We ran r²SCAN+rVV10 on a short-circuited Ru(0001)/wurtzite AlN(0001)/Ru(0001) capacitor (8 cation planes thick, hcp Ru strained to fit the film, abrupt single-domain model, with 1 N added for each outermost cation at its top interface, polarized toward the top interface, planes counted from the interface that the polarization points away from) (remark: not checked against measurements) and found that its mean QTAIM charge of the cations in cation plane 1 is 2.39 e, its mean QTAIM charge of the cations in cation plane 2 is 2.40 e, its mean QTAIM charge of the cations in cation plane 3 is 2.40 e, its mean QTAIM charge of the cations in cation plane 4 is 2.40 e, its mean QTAIM charge of the cations in cation plane 5 is 2.40 e and its mean QTAIM charge of the cations in cation plane 6 is 2.40 e.

We ran r²SCAN+rVV10 on an orthorhombic (Pca2_1) HfO₂(001) ferroelectric capacitor with Ru(0001) electrodes at zero bias (8 cation planes thick, hcp Ru strained to fit the film, abrupt single-domain model, polarization counted from cubic fluorite, polarized from bottom to top, with one O moved from the film's outermost layer into the electrode at the top interface, one per 79 Å², neutral cell, planes counted from the interface that the polarization points away from) (remark: not checked against measurements; the electrode is strained by up to 6.4%) and found that its mean QTAIM charge of the cations in cation plane 1 is 2.56 e, its mean QTAIM charge of the cations in cation plane 2 is 2.66 e, its mean QTAIM charge of the cations in cation plane 3 is 2.66 e, its mean QTAIM charge of the cations in cation plane 4 is 2.66 e, its mean QTAIM charge of the cations in cation plane 5 is 2.66 e and its mean QTAIM charge of the cations in cation plane 6 is 2.66 e.

We ran r²SCAN+rVV10 on a ZrO₂(100) thin-film capacitor (tetragonal P42/nmc phase, Ir(110) electrodes, short-circuited) (8 cation planes thick, clamped to the polar phase's lattice, pseudocubic indices, fourfold axis in the plane along the polar phase's long axis, fcc Ir strained to fit the film, abrupt single-domain model, planes counted from an interface, mean of both sides) (remark: not checked against measurements) and found that its mean QTAIM charge of the cations in cation plane 1 is 2.53 e, its mean QTAIM charge of the cations in cation plane 2 is 2.68 e, its mean QTAIM charge of the cations in cation plane 3 is 2.68 e and its mean QTAIM charge of the cations in cation plane 4 is 2.68 e.